Calculated properties

## Mg2AgZn (Fm-3m, cubic), at a pressure of 8 GPa
PET-OMAD-S (machine-learned potential) results
minimum optical phonon frequency ω_min at the Γ point (imaginary modes negative): 118.5 cm⁻¹

## ordered Cd0.5Zn0.5S (P-4m2, tetragonal), +1% biaxial strain parallel to (110)
PBE results
minimum optical phonon frequency ω_min at the Γ point (imaginary modes negative): 68.62 cm⁻¹